DFT results

Task: estimate the DFT-PBEsol result for monoclinic sodium cobalt oxide NaCo3O6 (space group #8).
Answer: formation energy -1.24 eV/atom

Task: estimate the r2SCAN+U result for orthorhombic nickel platinum oxide Ni2PtO4 (space group #65).
Answer: energy above competing phases 28 meV/atom

Q: What does DFT-r2SCAN give for tetragonal Zr-Ru-Cu compound Zr6Ru2Cu (space group #140) (no spin)?
A: The formation energy is -0.30 eV/atom.

Q: What does DFT-r2SCAN give for rhombohedral gold aluminum sulfide AuAlS2 (space group #166)?
A: The shear modulus is 33 GPa and the Young's modulus is 88 GPa.